Simulation summary

We ran HSE12 on SrPt2O6 [No. 162] and found that its computed electronic band gap is 0.00 eV.
We ran PBEsol+D3 on Zn3STe2 [No. 156] (-0.5% uniaxial deformation along [1-100]) and found that its computed electronic band gap is 0.39 eV.